crystal	space group	system	functional	remark	result
AgGa0.733Al0.267O2	R-3m	random alloy	HSE06	-	calculated band gap with SOC 2.24 eV; calculated bowing parameter b of the energy gap -0.08 eV
C8H7Co2O6P	#9	-	HSE06	-	calculated 1L band gap 3.91 eV
LaFe2AsN	Cmcm	(112) surface, ending in FeAs over Fe	r2SCAN	-	surface energy γ 0.95 J/m2
WSeS	P-3m1	Nb on W's site, in the growth that favours it most	r2SCAN+rVV10 with HSE06 band edges	-	defect formation enthalpy with the Fermi energy at midgap -0.26 eV
double perovskite Ba2ScSbO6	-	antisite barium on the scandium sublattice (BaSc)	HSE06	further charges may be stable	ε(0/1−) − E_v 0.65 eV; E_c − ε(0/1−) 4.70 eV
ordered CuGaTe0.5Se1.5(110)	#5	outermost layer Te, subsurface Ga, from the bulk band edges	HSE06	-	EA 4.04 eV
LaFe9Si4	I4/mcm	dilute Bi solute	r2SCAN	it replaces Si; with a chemical potential of -0.76 eV for the replaced atom	heat of solution with respect to the pure elemental solute 1.62 eV
cubic aluminum arsenide	-	beryllium–vacancy complex (BeAl–VAl)	HSE06	the host may rearrange around Be_Al–v_Al(0); Be_Al–v_Al can rearrange into a lower defect; v_Al(+1) can rearrange into a lower defect; v_Al can rearrange into a lower defect	binding energy of the complex for Be_Al′ + V_Al• → (Be_Al-V_Al)× (isolated defects minus complex) 1.08 eV
Co2Ir3(01-12)	#166	outermost layer Ir, subsurface Co, Ir and Co	r2SCAN	-	workfunction 5.11 eV
HfNbC2	#166	-	r2SCAN	-	shortest Nb–C bond length 2.26 Å; shortest Hf–C bond length 2.30 Å
SrLaMgTaO6	#7	strontium-site vacancy (VSr)	r2SCAN with HSE06 band edges	-	unpaired electron number in the q = +2 state 2; unpaired electron number in the q = -1 state 1; unpaired electron number in the q = -2 state 0.00
InSbSe3(103)	#62	outermost layer a half-occupied layer of Se, subsurface Se, In, Sb, Se, Sb, InSe, a half-occupied layer of Se and Se	r2SCAN+rVV10	-	energy of filled surface states above the top of the valence band 0.25 eV; half the trace of the surface stress tensor (tensile positive) 0.1 N/m
CdSe6Br2	C2/m	-	HSE06	-	calculated 1L band gap 2.18 eV
Bi2Mg4O9	#165	bismuth self-interstitial (Bi_i)	HSE06	further charges may be stable	ε(1+/0) − E_v 2.81 eV; E_c − ε(1+/0) 0.04 eV
wurtzite GaN	P63mc	Be on Ga's site next to Mg on Ga's site	HSE06	the host may rearrange around Be_Ga–Mg_Ga(+1); shallow levels aren't counted	most positive stable charge state 1 e
Mn3FeB4	Pm	(001) surface, ending in Fe over B and, on the other side, ending in Mn over B, B, Mn and Mn	r2SCAN	-	surface energy γ̄ (mean of top and bottom surfaces) 3.06 J/m2; mean tensile surface stress averaged over in-plane directions -0.3 N/m
bixbyite yttrium oxide	-	aluminum–silicon complex (AlY–SiY)	HSE06	-	magnetic moment (q = +2) 1 μB; magnetic moment (q = +1) 0 μB; magnetic moment (q = -1) 0 μB
α-Al2O3	R-3c	Ga on Al's site next to a vacancy of Al	HSE06	Ga_Al–v_Al can rearrange into a lower defect; v_Al can rearrange into a lower defect	binding energy of the complex for neutral defects (isolated defects minus complex) 0.04 eV
niobium trisulfide-I(100)	-	outermost layer S, subsurface S and Nb, from the bulk band edges	r2SCAN+rVV10	-	ionization potential (IP) 4.77 eV
Si	-	La migration by the interstitial mechanism, diamond-cubic, charge +3	r2SCAN	At the highest saddle the closed shell isn't the lowest electronic state; If the spin changes on the way, to 2 unpaired electrons, the barrier in r2SCAN could be as low as 0.94 eV; If the spin changes on the way, to 2 unpaired electrons, the barrier in HSE06 could be as low as 1.17 eV	migration barrier in all three dimensions 1.08 eV
GaAlO3	#155	oxygen-site vacancy (VO), site multiplicity 9, Wyckoff letter e, coordinates 0.71 0 0.5	HSE06	-	ε(2+/0) − E_v 3.12 eV; E_c − ε(2+/0) 2.91 eV
CdSn0.25Si0.75As2	#122	configurationally random alloy	r2SCAN+rVV10	-	mean Sn–As NN distance 2.59 Å; mean Si–As NN distance 2.37 Å
ordered Hf0.5Zr0.5O2	#7	aluminum–scandium complex (AlHf–ScHf), alloy in an ordered configuration	HSE06	the host may rearrange around Al_Hf–Sc_Hf(+1); the host may rearrange around Al_Hf–Sc_Hf(0)	ε(1+/0) − E_v 0.63 eV; E_c − ε(1+/0) 4.96 eV
alpha-quartz silica	#154	nitrogen–sulfur complex (NO–SO)	r2SCAN	the host may rearrange around N_O–S_O(+2)	binding energy of the complex for N_O• + S_O• → (N_O-S_O)•• (isolated defects minus complex) 1.41 eV